DFT (PBE) predicts that zinc metavanadate (C2/m) ((100) plane strained biaxially by +2.4%, remaining dimensions unchanged) (remark: doubtful: this method may have relaxed the cell to another structure than the given one) has a mean distance to the nearest neighbour of 1.759 Å, a shortest distance from V to its first shell of neighbours of 1.665 Å and a longest distance from V to its first shell of neighbours of 2.055 Å.
DFT-LDA predicts that CsYO₂ (P4mm) (in the unit cell of CsLaO₂) has a mean distance to the nearest neighbour of 2.370 Å and a mean distance from the Y site to its 4 nearest neighbours of 2.211 Å.
r2SCAN meta-GGA predicts that Zn₃CdS₂SeTe (Cm) ((001) plane strained biaxially by +1.5%, remaining dimensions unchanged) has a mean distance to the nearest neighbour of 2.451 Å, a shortest distance from Te to its first shell of neighbours of 2.599 Å and a longest distance from Te to its first shell of neighbours of 2.747 Å.
DFT (PBEsol) gives LaNi4Au (P-6m2) (on the lattice of LaNi4Cu) a mean distance to the nearest neighbour of 2.471 Å and a mean distance from the Au site to its 6 nearest neighbours of 2.472 Å.
PBE+D3(BJ) predicts that Hg₂Sb₂Te₅ (P3̄m1) ((0001) plane strained biaxially by +2%, remaining dimensions unchanged) has a mean distance to the nearest neighbour of 3.057 Å, a shortest distance from Hg to its first shell of neighbours of 3.057 Å and a longest distance from Hg to its first shell of neighbours of 3.087 Å.
DFT (PBEsol) predicts that CaSi2 (P6/mmm) (on the lattice of BaSi2) has a mean distance to the nearest neighbour of 2.721 Å and a mean distance from the Ca site to its 12 nearest neighbours of 3.441 Å.
DFT (PBEsol) gives PbSn4SeTe4 (I4/mmm) (+2% biaxial strain in the (001) plane, other dimensions held) a mean distance to the nearest neighbour of 3.097 Å, a shortest distance from Se to its first shell of neighbours of 2.998 Å and a longest distance from Se to its first shell of neighbours of 3.187 Å.
DFT (PBE) predicts that andalusite (Al₂SiO₅) ((001) plane strained biaxially by -2.25%, remaining dimensions unchanged) has a mean distance to the nearest neighbour of 1.700 Å, a shortest distance from O to its first shell of neighbours of 1.623 Å and a longest distance from O to its first shell of neighbours of 1.836 Å.
DFT (PBEsol) gives cadmium indium selenide (I4̄2m) ((001) plane strained biaxially by +2.4%, remaining dimensions unchanged) a mean distance to the nearest neighbour of 2.633 Å, a shortest distance from In to its first shell of neighbours of 2.628 Å and a longest distance from In to its first shell of neighbours of 2.628 Å.
DFT (PBEsol) predicts that PdNi₂ (P3̄m1) (+2% uniaxial deformation along [0001], cell otherwise fixed) has a mean distance to the nearest neighbour of 2.496 Å, a shortest distance from Pd to its first shell of neighbours of 2.600 Å and a longest distance from Pd to its first shell of neighbours of 2.647 Å.
DFT (PBEsol) gives Pb₂BiTaO₆ (Amm2) ((001) plane strained biaxially by +1%, remaining dimensions unchanged) a mean distance to the nearest neighbour of 2.074 Å, a shortest distance from Ta to its first shell of neighbours of 1.847 Å and a longest distance from Ta to its first shell of neighbours of 1.927 Å.
DFT (PBEsol) gives MnTe (P63/mmc) (-1.5% biaxial strain in the (0001) plane, other dimensions held) a mean distance to the nearest neighbour of 2.738 Å, a shortest distance from Te to its first shell of neighbours of 2.738 Å and a longest distance from Te to its first shell of neighbours of 2.738 Å.
r2SCAN meta-GGA gives rock-salt indium antimonide (Fm3̄m) ((001) plane strained biaxially by +1.5%, remaining dimensions unchanged) a mean distance to the nearest neighbour of 3.044 Å, a shortest distance from In to its first shell of neighbours of 3.044 Å and a longest distance from In to its first shell of neighbours of 3.089 Å.
DFT (PBEsol) gives Cd3MnO4 (Pm-3m) (-4.5% uniaxial strain along [001], other dimensions held) a mean distance to the nearest neighbour of 2.217 Å, a shortest distance from Cd to its first shell of neighbours of 2.217 Å and a longest distance from Cd to its first shell of neighbours of 2.322 Å.
DFT (PBEsol) gives a 2D form of bismuth telluroiodide (under an in-plane biaxial strain of +1%) a mean distance to the nearest neighbour of 3.103 Å, a height between the outermost atoms of 3.718 Å, a shortest distance from Te to its first shell of neighbours of 3.035 Å and a longest distance from Te to its first shell of neighbours of 3.035 Å.
DFT-LDA gives Sn₂HfGeSi₂N₈ (Pm) ((001) plane strained biaxially by +1.6%, remaining dimensions unchanged) a mean distance to the nearest neighbour of 1.841 Å, a shortest distance from Ge to its first shell of neighbours of 1.823 Å and a longest distance from Ge to its first shell of neighbours of 1.913 Å.
DFT (PBEsol) predicts that aluminum orthoborate (R3̄c) (in the unit cell of ScBO₃) has a mean distance to the nearest neighbour of 1.556 Å and a mean distance from the Al site to its 6 nearest neighbours of 2.105 Å.
DFT-LDA predicts that a 2D form of SnGeSSe (under an in-plane biaxial strain of +1%) has a mean distance to the nearest neighbour of 2.521 Å, a height between the outermost atoms of 2.614 Å, a shortest distance from Sn to its first shell of neighbours of 2.541 Å and a longest distance from Sn to its first shell of neighbours of 2.781 Å.
DFT (PBE) predicts that In₂Ga₂SbP₃ (Cmm2) (+1.8% shear, axes [100] and [010]) has a mean distance to the nearest neighbour of 2.502 Å, a shortest distance from P to its first shell of neighbours of 2.437 Å and a longest distance from P to its first shell of neighbours of 2.608 Å.
r2SCAN meta-GGA predicts that high-temperature tetragonal lanthanum cuprate (+2% uniaxial deformation along [001], cell otherwise fixed) has a mean distance to the nearest neighbour of 2.157 Å, a shortest distance from La to its first shell of neighbours of 2.356 Å and a longest distance from La to its first shell of neighbours of 2.356 Å.
r2SCAN meta-GGA predicts that W2MoN3 (Imm2) (+2.4% biaxial strain in the (001) plane, other dimensions held) has a mean distance to the nearest neighbour of 2.182 Å, a shortest distance from W to its first shell of neighbours of 2.161 Å and a longest distance from W to its first shell of neighbours of 2.269 Å.
r2SCAN meta-GGA predicts that SnSi5C4Ge2 (Cm) (+2.25% biaxial strain in the (010) plane, other dimensions held) has a mean distance to the nearest neighbour of 2.052 Å, a shortest distance from Si to its first shell of neighbours of 1.884 Å and a longest distance from Si to its first shell of neighbours of 2.306 Å.
DFT (PBE) predicts that Ga₃P₂As (I4̄m2) (in the unit cell of In₃P₂As) has a mean distance to the nearest neighbour of 2.601 Å and a mean distance from the Ga site to its 4 nearest neighbours of 2.612 Å.
r2SCAN meta-GGA predicts that Pd₂Cu₂InSnBi₂ (P3m1) (+3.38% shear, axes [11̄00] and [0001]) has a mean distance to the nearest neighbour of 2.670 Å, a shortest distance from Bi to its first shell of neighbours of 2.725 Å and a longest distance from Bi to its first shell of neighbours of 2.864 Å.